## reaction Al(C2H5)2* + Ta(CH3)3Cl2* → Al(C2H5)2Cl* + Ta(CH3)3Cl* on the Al-terminated Al3Ta(110) surface
harmonic transition-state theory on rev-vdW-DF2 results
remark: this method missed its lab check on barriers
log10 of the backward rate constant in s⁻¹ (300 °C, per site at unit coverages): -3.1

## CCCCC(ads) → CCCC(ads) + C(ads) on mixed-terminated (Co/Si) CoSi(100)
harmonic transition-state theory on r2SCAN+rVV10//rev-vdW-DF2 results
remark: the same calculation in rev-vdW-DF2 missed its lab check on barriers; the surface itself rearranges; the saddle has no imaginary mode on a rigid slab; the barrier may be too low, as DFT didn't follow the whole path; the slab's lower magnetic state isn't used
log10 of the backward rate constant in s⁻¹ (300 °C, per site at unit coverages): 8.2

## reaction Ti(CH3)Cl3* + SiH3* → Ti(CH3)Cl2* + SiH3Cl* on Si-terminated C49-TiSi2(021) (axes a < c < b)
harmonic transition-state theory on rev-vdW-DF2 results
remark: this method missed its lab check on barriers; the surface itself rearranges; the barrier may be too low, as DFT didn't follow the whole path; DFT didn't follow the whole path
log10 of the backward rate constant in s⁻¹ (300 °C, per site at unit coverages): 2.2

## bond-breaking step Si2H6* → SiH3SiH2* + H* on chlorine-precovered molybdenum (110), 8.9 Cl nm⁻², supercell area of 1.12 nm²
harmonic transition-state theory on rev-vdW-DF2 results
remark: this method missed its lab check on clean surfaces' barriers; the layer rearranges into a higher form than its reference, and a lower one may exist; an adsorbed state may be short-lived; the barrier may be far too high, as the top wasn't joined to the reactant; getting through the layer probably has a higher barrier; no saddle, as the path falls straight to the products
log10 of the backward rate constant in s⁻¹ (300 °C, per site at unit coverages): 7.5

## breakdown of CHC already adsorbed on Si-terminated TaSi2(10-12) into CH* and adsorbed C
harmonic transition-state theory on optB88-vdW//rev-vdW-DF2 results
remark: the same calculation in rev-vdW-DF2 missed its lab check on barriers; the surface itself rearranges
log10 of the backward rate constant in s⁻¹ (300 °C, per site at unit coverages): 6.6

## Co(CO)(NO)(a) → Co(CO)(a) + NO(a) on the cobalt (0001) surface
harmonic transition-state theory on r2SCAN+rVV10//rev-vdW-DF2 results
remark: the same calculation in rev-vdW-DF2 missed its lab check on barriers
log10 of the backward rate constant in s⁻¹ (300 °C, per site at unit coverages): 11.4

## reaction Al(iPr-amd)I* → Al(iPr-amd)* + I* on Al/Ni-terminated NiAl(110), iPr-amd: N,N'-diisopropylacetamidinate
harmonic transition-state theory on rev-vdW-DF2 results
remark: this method missed its lab check on barriers
log10 of the backward rate constant in s⁻¹ (300 °C, per site at unit coverages): 10.1

## AlHCl* dissociation to AlCl* + H* at the (111) surface of iridium
harmonic transition-state theory on optB88-vdW//rev-vdW-DF2 results
remark: the same calculation in rev-vdW-DF2 missed its lab check on barriers
log10 of the backward rate constant in s⁻¹ (300 °C, per site at unit coverages): 12.3

## bond-breaking step RuO2* → RuO* + O* on carbon-precovered ruthenium (0001), 3.9 C nm⁻², supercell area of 1.02 nm²
harmonic transition-state theory on rev-vdW-DF2 results
remark: this method missed its lab check on clean surfaces' barriers; the layer rearranges into a higher form than its reference, and a lower one may exist; the search may have missed a lower arrangement of the layer
log10 of the backward rate constant in s⁻¹ (300 °C, per site at unit coverages): 9.1

## dissociation of adsorbed RuO2 into adsorbed RuO and adsorbed O on the Ru/Si-terminated (110) surface of CsCl-type RuSi
harmonic transition-state theory on r2SCAN+rVV10//rev-vdW-DF2 results
remark: the same calculation in rev-vdW-DF2 missed its lab check on barriers; the barrier may be too low, as DFT didn't follow the whole path; the barrier may be far too high, as the path may not begin at the reactant's lowest pose
log10 of the backward rate constant in s⁻¹ (300 °C, per site at unit coverages): 6.0
log10 of the reaction probability per collision from the gas (300 °C): 0.0

## H atom transfer from adsorbed CH3NH2 to the Al-terminated Al3Ti(110) surface, leaving CH2NH2*
harmonic transition-state theory on rev-vdW-DF2 results
remark: this method missed its lab check on barriers; a lower minimum than the products' lies just after the saddle
log10 of the backward rate constant in s⁻¹ (300 °C, per site at unit coverages): 2.2

## dissociation of SiI2N(CH3)2* into SiIN(CH3)2* and I* on Si-terminated hexagonal MoSi2(10-11)
harmonic transition-state theory on RPBE//rev-vdW-DF2 results
remark: the surface itself rearranges
log10 of the backward rate constant in s⁻¹ (300 °C, per site at unit coverages): 5.3

## *Si2H6 + *I → *SiH3SiH2 + *HI over Si-terminated TiSi(210) (cell axes b < c < a)
harmonic transition-state theory on rev-vdW-DF2 results
remark: this method missed its lab check on barriers; the barrier may be far too high, as the path may not begin at the reactant's lowest pose; only an estimate, as no saddle converged
log10 of the backward rate constant in s⁻¹ (300 °C, per site at unit coverages): 4.4

## reaction Rh(EtCp)(CO)2* + O* → Rh(cyclo[C(CHCH3)CHCHCHCH])(CO)2* + OH* on Rh(111)
harmonic transition-state theory on r2SCAN+rVV10//rev-vdW-DF2 results
remark: the same calculation in rev-vdW-DF2 missed its lab check on barriers; a ligand is bound by another atom than usual; the barrier may be too low, as DFT didn't follow the whole path; the slab's lower magnetic state isn't used
log10 of the backward rate constant in s⁻¹ (300 °C, per site at unit coverages): -1.2

## SiIOC(CH3)(CHC(CH3)(O))* → SiOC(CH3)(CHC(CH3)(O))* + I* on Ni/Si-terminated NiSi(111)
harmonic transition-state theory on r2SCAN+rVV10//rev-vdW-DF2 results
remark: the same calculation in rev-vdW-DF2 missed its lab check on barriers; the surface itself rearranges
log10 of the backward rate constant in s⁻¹ (300 °C, per site at unit coverages): 3.8

## the reaction Al(C2H5)3* + CuCl* → Al(C2H5)3Cl* + Cu* on Al-terminated θ-CuAl2(001)
harmonic transition-state theory on RPBE//rev-vdW-DF2 results
remark: the surface itself rearranges; further bonds break past the saddle
log10 of the backward rate constant in s⁻¹ (300 °C, per site at unit coverages): 6.2

## H2O* dissociation into OH* and H* on Al-terminated RuAl(100) with 20.5 preadsorbed O atoms per nm², supercell area of 1.07 nm²
harmonic transition-state theory on RPBE//rev-vdW-DF2 results
remark: the surface itself rearranges; an adsorbed state may be short-lived; the layer rearranges into a higher form than its reference, and a lower one may exist; the layer has a lower arrangement that the search missed; the barrier may be too high, as the path starts above the reactants' lowest state; may include a further rebuilding of the surface
log10 of the backward rate constant in s⁻¹ (300 °C, per site at unit coverages): -20.2

## BH2OC(CH3)(CHC(CH3)(O))* → acac* + BH2* on Ni(111), acac: acetylacetonate
harmonic transition-state theory on RPBE//rev-vdW-DF2 results
log10 of the backward rate constant in s⁻¹ (300 °C, per site at unit coverages): 7.7
log10 of the reaction probability per collision from the gas (300 °C): -18.2

## SiH2OH* dissociation to SiHOH* + H* at the (110) surface of tungsten
harmonic transition-state theory on r2SCAN+rVV10//rev-vdW-DF2 results
remark: the same calculation in rev-vdW-DF2 missed its lab check on barriers
log10 of the backward rate constant in s⁻¹ (300 °C, per site at unit coverages): 8.4

## the reaction SiClF3* → SiClF2* + F* on Si-terminated PtSi(011) (axes b < a < c)
harmonic transition-state theory on RPBE//rev-vdW-DF2 results
log10 of the backward rate constant in s⁻¹ (300 °C, per site at unit coverages): -6.2
log10 of the reaction probability per collision from the gas (300 °C): -14.4

## reaction Hf(N(CH3)2)2(NH2)* + H* → Hf(N(CH3)2)(NH2)* + HN(CH3)2* on Hf/N-terminated HfN(100)
harmonic transition-state theory on optB88-vdW//rev-vdW-DF2 results
remark: the same calculation in rev-vdW-DF2 missed its lab check on barriers; the program warned about an electronic state; only an estimate, as no saddle converged
log10 of the backward rate constant in s⁻¹ (300 °C, per site at unit coverages): 6.1

## Cl atom transfer from adsorbed NbCl4 to the Si-terminated NbSi2(10-12) surface, leaving NbCl3*
harmonic transition-state theory on optB88-vdW//rev-vdW-DF2 results
remark: the same calculation in rev-vdW-DF2 missed its lab check on barriers; the surface itself rearranges; the saddle is mainly another motion than the bond's breaking
log10 of the backward rate constant in s⁻¹ (300 °C, per site at unit coverages): 5.2

## CH3CH(CH2)CH3 ligand detachment from Ir(CH3CH(CH2)CH3)F5* to give IrF5* and CH3CH(CH2)CH3* on the Al/Ir termination of IrAl(110)
harmonic transition-state theory on RPBE//rev-vdW-DF2 results
remark: the barrier may be far too high, as the path may not begin at the reactant's lowest pose; only an estimate, as no saddle converged
log10 of the backward rate constant in s⁻¹ (300 °C, per site at unit coverages): 2.2

## elementary step CH3N* → CH3* + N* on the Al-terminated (110) surface of γ-TiAl
harmonic transition-state theory on RPBE//rev-vdW-DF2 results
remark: a lower minimum than the products' lies just after the saddle
log10 of the backward rate constant in s⁻¹ (300 °C, per site at unit coverages): -3.4